Simulation summary

TS3 of OH⁻ attack on the Si-Si bond of the silicon cluster model Si(OH)3-SiH(SiH3)2 in aqueous solution, 3 further explicit waters, etchant at 1 mol/L, associative path; at this point: H transfer by ωB97M-V/SMD//B3LYP-D4 => intrinsic atomic orbital charge on the central Si 1.90 e, intrinsic atomic orbital charge on the leaving Si -0.19 e